Calculated properties

Calculations on a defect pair of a missing oxygen atom and a copper substitutional on zinc in wurtzite zinc oxide (μ_tot(q = +1) = 0 μB, μ_tot(q = 0) = 1 μB) with DD-r2SCAN (remark: a lower electronic state was found; one charge is never the lowest (negative U); from an extrapolated curve; such values missed their lab check) yield an E(q = 0, Req of q = +1) − E(q = 0, Req of q = 0) of 1.39 eV. With r2SCAN+rVV10, we obtain for monolayer HfOF2 in the NbOI2 structure (lowest form kept from a search in a 1×2 cell, on the polar form's lattice, space group Pmma) (remark: not checked against measurements; it has no polar well; only roughly relaxed, and may have returned to the polar or another known form) an energy relative to the polar phase of -162.00 meV per 8-atom cell, a size of the electrostatic potential jump across it of 0.00 V and a geometric thickness (between the outermost planes of atomic centers) of 3.57 angstrom. With PBE0-D3(BJ) on r2SCAN+rVV10 geometries, we obtain for the reaction Si-C + H2S → Si-SH + H-C of one molecule with one Si-C bond in hydrogenated amorphous silicon carbide (a-SiC:H, 42 at.% H, Si40C44H60 cell) (typical-bond average, N = 3) (remark: the same calculation in r2SCAN+rVV10 missed its lab check on reaction energies; the glass is a bond-switching model; many such bonds gave no path) a ΔEr with respect to the isolated gas molecule and the empty glass host (exothermic if < 0) of 1.60 eV. With PBEsol, we obtain for the band of the rock of CH3 bonded to C (the 3rd highest in wavenumber of 4 such; 2 modes per cell) at the reacting site before the step ZnEt* → Zn* + Et* (earlier: ZnEt2 dissociates at its bond to Et) on adsorbate-free Ru(0001) (1.0 nm² surface cell) (remark: such values missed their lab check in r2SCAN+rVV10) a harmonic vibrational frequency (intensity-weighted average) of 977 cm^-1. Calculations on the gas-phase oxygen atom transfer reaction MoBr4 + N2O → MoOBr4 + N2 with ωB97X-D3(BJ) yield a length of the new molybdenum–oxygen bond in the first reaction product of 1.63 angstrom, a first-product Mayer bond order for the newly created Mo–O bond of 2.16 and a Hirshfeld charge of Mo in the first product of 0.72 e. Calculations on an O atom (bonded to C and Ti, and to 2 Mo of the surface) of intact adsorbed Ti(OiPr)4 on bare Mo(110) (coverage 0.65 per nm²) with r2SCAN on r2SCAN+rVV10 geometries yield an initial-state Bader charge of O (no core hole) of -1.23 e, a Bader charge on core-ionised O, counting the hole's positive charge of -0.78 e and a number of electrons gained by the adsorbate on core-hole formation from Bader analysis, which overestimates the charge transfer of 0.58. Calculations on N on Si's site next to Zn on Si's site in diamond cubic Si [Fd-3m] (net spin 1 μB at charge 0 and 0 μB at charge -1) with DD-r2SCAN + one-dimensional multiphonon theory with HSE06 coupling (remark: from an extrapolated curve; near or past the s-wave limit, so it only shows fast capture; such values missed their lab check badly, and real capture can be far faster) yield a direct nonradiative multiphonon hole capture cross section at T = 300 K, initial charge state -1 of 1.2e-13 cm². With RPBE//rev-vdW-DF2, we obtain for SiHI2 on NbSi2(10-12) with Si termination and an F precoverage of 16.3 per nm² (supercell area of 1.53 nm²) (remark: the same calculation in rev-vdW-DF2 missed its lab check on clean surfaces; the surface itself rearranges; the layer rearranges into a lower form than its reference; the layer has a lower arrangement that the search missed; may include a further rebuilding of the surface) an E_form (ref. HI(g), SiH4(g), H2(g)) of -1.33 eV. Calculations on gaseous SiCl2(OEt) (name: dichloro(ethoxo)silicon) with binary-encounter-Bethe (BEB) theory on Hartree-Fock orbitals with an ωB97M-V threshold (remark: this method missed its lab check) yield a maximum total EI cross section of 15.1 Å². Calculations on an In atom (bonded to 5 O; 2.22 Å from the defect) at an O vacancy (charge +2; the missing O was bonded to 4 In; nearest metals In at 2.1 Å, In at 2.2 Å, In at 2.2 Å, In at 2.2 Å and Ga at 3.4 Å) in amorphous InGaO_x (In/Ga = 1/1) with r2SCAN (remark: not checked against measurements; a learned potential made the glass; without the cell's charged background, about 0.2 eV higher per unit of positive charge; with the core hole its sign may differ) yield an In 1s XPS binding energy shift (initial-state approximation) referenced to the mean of all In sites in the defect-free film of 0.00 eV and a ΔEB(In 1s, initial state) with respect to the same site in the defect-free cell of 0.13 eV. With RPBE-D3//r2SCAN+rVV10, we obtain for SiMe3Cl adsorbed on GaN(10-10), with one OH on each top Ga and one H on each top N (coverage 1.01 per nm², reacted: split into SiC3H10O (with OH from the surface, unbound) and Cl (on Ga), 1 Si-Cl bond opened) (remark: not checked against measurements; other products may be lower) a reaction energy for chemisorption from the gas, with reaction at the surface (negative = exothermic) of -1.13 eV. Calculations on the reaction RhO(MeCp)* → Rh(MeCp)* + O* on Rh(100) with harmonic transition-state theory on optB88-vdW//rev-vdW-DF2 (remark: the same calculation in rev-vdW-DF2 missed its lab check on barriers; a ligand is bound by another atom than usual; an adsorbate's ring lies on the surface, and has nearly left its metal) yield a base-10 logarithm of the per-site reverse rate constant in s⁻¹ at 300 °C and unit coverages of 7.9.